Computed values

We ran r2SCAN meta-GGA on the V_W–S complex in tetragonal tungsten disilicide (WSi2) (I4/mmm) (sulfur with 5 Si in its first coordination shell) (remark: not checked against measurements) and found that its binding energy Eb between the vacancy and the S interstitial (zero-point vibrations omitted, positive if binding is favourable) is 5.11 eV and its Eb of interstitial S to the vacancy (with ZPE, Eb > 0 for attraction) is 5.14 eV. We ran r2SCAN meta-GGA on S trapped at a vacancy of Mo in MoN (Pnma) (S next to 5 Mo and 4 N, host N displaced off the lattice sites) (remark: not checked against measurements; the small cell strains the interstitial, raising its energy) and found that its binding energy Eb between the vacancy and the S interstitial (zero-point vibrations omitted, positive if binding is favourable) is 1.43 eV and its Eb of interstitial S to the vacancy (with ZPE, Eb > 0 for attraction) is 1.44 eV. We ran r²SCAN+rVV10 on rescaled r²SCAN geometries on S trapped at a vacancy of Si in TiSi2 (Cmcm) (the lowest of the inequivalent Si sites, S next to 8 Si and 4 Ti) (remark: not checked against measurements; includes the vacancy's move to another kind of site) and found that its binding energy Eb between the vacancy and the S interstitial (zero-point vibrations omitted, positive if binding is favourable) is 4.83 eV and its trapping energy of interstitial sulfur at the vacancy (positive if trapping is favourable, including r2SCAN zero-point energy) is 4.86 eV. When the V_N–S complex in cubic zirconium mononitride (ZrN) (Fm-3m) (sulfur with 6 Zr in its first coordination shell) is calculated with r²SCAN+rVV10 on rescaled r²SCAN geometries (remark: not checked against measurements; the lowest interstitial has a host atom off its site, which may take a high barrier to reach; in the undisturbed crystal it would dissolve less, bind to vacancies much more strongly and perhaps move faster; the small cell strains the interstitial, raising its energy), the binding energy Eb between the vacancy and the S interstitial (zero-point vibrations omitted, positive if binding is favourable) is 5.97 eV and the trapping energy of interstitial sulfur at the vacancy (positive if trapping is favourable, including r2SCAN zero-point energy) is 5.97 eV. When the V_Ti–S complex in hexagonal pentatitanium trisilicide (Ti5Si3) (P63/mcm) (most stable of the nonequivalent Ti vacancy sites, S neighboring 5 Ti) is calculated with r²SCAN+rVV10 on rescaled r²SCAN geometries (remark: not checked against measurements; includes the vacancy's move to another kind of site; a site further from the vacancy may bind it more), the binding energy Eb between the vacancy and the S interstitial (zero-point vibrations omitted, positive if binding is favourable) is -0.56 eV and the trapping energy of interstitial sulfur at the vacancy (positive if trapping is favourable, including r2SCAN zero-point energy) is -0.55 eV. We ran r²SCAN+rVV10 on rescaled r²SCAN geometries on the V_Si–S complex in hexagonal tantalum disilicide (TaSi2) (P6222) (sulfur with 5 Ta and 7 Si in its coordination shell) (remark: not checked against measurements) and found that its binding energy Eb between the vacancy and the S interstitial (zero-point vibrations omitted, positive if binding is favourable) is 6.32 eV and its trapping energy of interstitial sulfur at the vacancy (positive if trapping is favourable, including r2SCAN zero-point energy) is 6.33 eV. When the V_Ru–S complex in tetragonal ruthenium(IV) oxide (RuO2) (P42/mnm) (sulfur with 3 O in its first coordination shell) is calculated with PBEsol on rescaled r²SCAN geometries (remark: not checked against measurements; run without spin, though r2SCAN would give the crystal moments), the binding energy Eb between the vacancy and the S interstitial (zero-point vibrations omitted, positive if binding is favourable) is 4.55 eV and the trapping energy of interstitial sulfur at the vacancy (positive if trapping is favourable, including r2SCAN zero-point energy) is 4.58 eV.